CuLiNaAs (Ama2, orthorhombic); PET-MAD-S 1.6 (machine-learned potential); E_form -0.49 eV/atom